DFT results

* Ca3Ni4In4 (I-43m), (001) facet, 7.7 Å film: GGA-PBEsol work function 4.15 eV
* Co3Ag2Al3 (C2), neutral Al-on-Ag antisite (next to 2 Ag, 6 Al and 4 Co), 32-atom cell: AM05 density of states within about 0.4 eV of the Fermi level 0.960 states/eV per atom, spin polarisation near the Fermi level -53.18 %, net spin moment of the cell 11.18 μB, largest spin moment on one atom 1.248 μB
* Ru2Co3Ni2 (R3m), copper on the ruthenium site (next to 6 Co and 6 Ru), 12.5% Cu: GGA-PBEsol density of states within about 0.4 eV of the Fermi level 1.399 states/eV per atom, spin polarisation near the Fermi level -29.51 %, net spin moment of the cell 22.12 μB, largest spin moment on one atom 1.633 μB
* Zr3CoNi2Al3 (P-62m), (10-10) facet, 5.9 Å film: GGA-PBEsol density of states within about 0.2 eV of the Fermi level 1.026 states/eV per atom